Calculated properties

Crystal, System, Functional, Result
wurtzite GaN with 41.7% Sc on the cation sublattice, "(0001) growth plane, +1% biaxial strain, disorder represented by a single quasi-random Ga28Sc20N48 supercell", r2SCAN+rVV10, average Born dynamical charge of Ga transverse to the c axis 2.76 e; mean Z*_33 of Ga (3 ∥ c) 2.85 e; average Born dynamical charge of Sc transverse to the c axis 3.03 e; mean Z*_33 of Sc (3 ∥ c) 3.33 e; average Born dynamical charge of N transverse to the c axis -2.87 e; mean Z*_33 of N (3 ∥ c) -3.05 e
wurtzite GaN with Zn on 8.33% of the cation sites and Zr on 8.33% of the cation sites, "(0001) film at 0% biaxial strain, one quasi-random Ga40Zn4Zr4N48 cell", r2SCAN+rVV10, average Born dynamical charge of Ga transverse to the c axis 2.68 e; mean Z*_33 of Ga (3 ∥ c) 2.80 e; average Born dynamical charge of Zn transverse to the c axis 1.92 e; mean Z*_33 of Zn (3 ∥ c) 2.11 e; average Born dynamical charge of Zr transverse to the c axis 3.83 e; mean Z*_33 of Zr (3 ∥ c) 4.44 e
wurtzite GaN with Lu on 16.7% of the cation sites, "(0001) film at -3% biaxial strain, one quasi-random Ga40Lu8N48 cell", r2SCAN+rVV10, average Born dynamical charge of Ga transverse to the c axis 2.63 e; mean Z*_33 of Ga (3 ∥ c) 2.78 e; average Born dynamical charge of Lu transverse to the c axis 2.90 e; mean Z*_33 of Lu (3 ∥ c) 3.04 e; average Born dynamical charge of N transverse to the c axis -2.68 e; mean Z*_33 of N (3 ∥ c) -2.83 e
"Be,O-codoped wurtzite GaN with 8.33% of the cation sites occupied by Be and 8.33% of the anion sites by O", "zero pressure, one Ga44Be4N44O4 SQS", r2SCAN+rVV10, average Born dynamical charge of Ga transverse to the c axis 2.63 e; mean Z*_33 of Ga (3 ∥ c) 2.76 e; average Born dynamical charge of Be transverse to the c axis 1.88 e; mean Z*_33 of Be (3 ∥ c) 2.00 e; average Born dynamical charge of N transverse to the c axis -2.57 e; mean Z*_33 of N (3 ∥ c) -2.70 e
gallium- and scandium-doped Pca2_1 ZrO2 with the two dopants on 3.12% and 3.12% of the cation sites respectively and 1.56% of the O sites vacant for charge compensation, "zero pressure, one Zr30GaScO63 SQS", r2SCAN+rVV10, mean Z* of Ga 3.44 e; mean Z* of Zr 5.34 e; mean Z* of Sc 4.02 e; mean Z* of O -2.66 e
wurtzite GaN with 50% Sc on the cation sublattice, "(0001) growth plane, -1% biaxial strain, disorder represented by a single quasi-random Ga24Sc24N48 supercell", r2SCAN+rVV10, average Born dynamical charge of Ga transverse to the c axis 2.75 e; mean Z*_33 of Ga (3 ∥ c) 2.84 e; average Born dynamical charge of Sc transverse to the c axis 3.06 e; mean Z*_33 of Sc (3 ∥ c) 3.28 e; average Born dynamical charge of N transverse to the c axis -2.91 e; mean Z*_33 of N (3 ∥ c) -3.06 e
wurtzite GaN with Gd on 8.33% of the cation sites, "(0001) film at +1% biaxial strain, one quasi-random Ga44Gd4N48 cell", r2SCAN+rVV10, average Born dynamical charge of Ga transverse to the c axis 2.68 e; mean Z*_33 of Ga (3 ∥ c) 2.79 e; average Born dynamical charge of Gd transverse to the c axis 3.16 e; mean Z*_33 of Gd (3 ∥ c) 3.52 e; average Born dynamical charge of N transverse to the c axis -2.72 e; mean Z*_33 of N (3 ∥ c) -2.85 e
tetragonal (P42/nmc) ZrO2 with Ga on 6.25% of the cation sites and compensating vacancies on 1.56% of the O sites, "stress-free, one quasi-random Zr30Ga2O63 cell", r2SCAN+rVV10, mean Z* of Ga 3.32 e; mean Z* of Zr 5.39 e; mean Z* of O -2.67 e
wurtzite GaN with 33.3% Gd on the cation sublattice, "(0001) growth plane, -3% biaxial strain, disorder represented by a single quasi-random Ga32Gd16N48 supercell", r2SCAN+rVV10, average Born dynamical charge of Ga transverse to the c axis 2.68 e; mean Z*_33 of Ga (3 ∥ c) 2.82 e; average Born dynamical charge of Gd transverse to the c axis 3.30 e; mean Z*_33 of Gd (3 ∥ c) 3.39 e; average Born dynamical charge of N transverse to the c axis -2.89 e; mean Z*_33 of N (3 ∥ c) -3.01 e
wurtzite GaN with 33.3% Sc on the cation sublattice, "(0001) growth plane, -1% biaxial strain, disorder represented by a single quasi-random Ga32Sc16N48 supercell", r2SCAN+rVV10, average Born dynamical charge of Ga transverse to the c axis 2.70 e; mean Z*_33 of Ga (3 ∥ c) 2.80 e; average Born dynamical charge of Sc transverse to the c axis 3.05 e; mean Z*_33 of Sc (3 ∥ c) 3.25 e; average Born dynamical charge of N transverse to the c axis -2.81 e; mean Z*_33 of N (3 ∥ c) -2.95 e
monoclinic (P21/c) Hf0.5Zr0.5O2 with Ga on 12.5% of the cation sites and compensating vacancies on 3.12% of the O sites, "stress-free, one quasi-random Hf14Zr14Ga4O62 cell", r2SCAN+rVV10, mean Z* of Ga 3.49 e; mean Z* of Hf 5.11 e; mean Z* of Zr 5.16 e; mean Z* of O -2.54 e
wurtzite Ga0.75Sc0.25N with 4.17% B on the cation sublattice, "zero pressure, one Ga34Sc12B2N48 SQS", r2SCAN+rVV10, average Born dynamical charge of Ga transverse to the c axis 2.68 e; mean Z*_33 of Ga (3 ∥ c) 2.79 e; average Born dynamical charge of Sc transverse to the c axis 3.04 e; mean Z*_33 of Sc (3 ∥ c) 3.31 e; average Born dynamical charge of B transverse to the c axis 2.55 e; mean Z*_33 of B (3 ∥ c) 2.58 e
"wurtzite-type GaN with scandium on 16.7% of the cation sites, filling adjoining basal planes sequentially", "Ga40Sc8N48 supercell, zero stress", r2SCAN+rVV10, average Born dynamical charge of Ga transverse to the c axis 2.67 e; mean Z*_33 of Ga (3 ∥ c) 2.80 e; average Born dynamical charge of Sc transverse to the c axis 3.12 e; mean Z*_33 of Sc (3 ∥ c) 3.06 e; average Born dynamical charge of N transverse to the c axis -2.75 e; mean Z*_33 of N (3 ∥ c) -2.84 e
wurtzite Ga0.75Sc0.25N with 2.08% B on the cation sublattice, "zero pressure, one Ga35Sc12BN48 SQS", r2SCAN+rVV10, average Born dynamical charge of Ga transverse to the c axis 2.68 e; mean Z*_33 of Ga (3 ∥ c) 2.79 e; average Born dynamical charge of Sc transverse to the c axis 3.04 e; mean Z*_33 of Sc (3 ∥ c) 3.31 e; average Born dynamical charge of B transverse to the c axis 2.58 e; mean Z*_33 of B (3 ∥ c) 2.48 e
"vacancy-compensated Be-doped wurtzite GaN (Be on 12.5% of cation sites, vacancies on 4.17% of N sites)", "zero pressure, one Ga42Be6N46 SQS", r2SCAN+rVV10, average Born dynamical charge of Ga transverse to the c axis 2.58 e; mean Z*_33 of Ga (3 ∥ c) 2.70 e; average Born dynamical charge of Be transverse to the c axis 1.59 e; mean Z*_33 of Be (3 ∥ c) 1.71 e; average Born dynamical charge of N transverse to the c axis -2.57 e; mean Z*_33 of N (3 ∥ c) -2.69 e
wurtzite GaN with 16.7% Y on the cation sublattice, "(0001) growth plane, -1% biaxial strain, disorder represented by a single quasi-random Ga40Y8N48 supercell", r2SCAN+rVV10, average Born dynamical charge of Ga transverse to the c axis 2.65 e; mean Z*_33 of Ga (3 ∥ c) 2.77 e; average Born dynamical charge of Y transverse to the c axis 3.25 e; mean Z*_33 of Y (3 ∥ c) 3.46 e; average Born dynamical charge of N transverse to the c axis -2.75 e; mean Z*_33 of N (3 ∥ c) -2.88 e
wurtzite GaN with 41.7% Lu on the cation sublattice, "zero pressure, one Ga28Lu20N48 SQS", r2SCAN+rVV10, average Born dynamical charge of Ga transverse to the c axis 2.75 e; mean Z*_33 of Ga (3 ∥ c) 2.82 e; average Born dynamical charge of Lu transverse to the c axis 2.83 e; mean Z*_33 of Lu (3 ∥ c) 3.15 e; average Born dynamical charge of N transverse to the c axis -2.78 e; mean Z*_33 of N (3 ∥ c) -2.96 e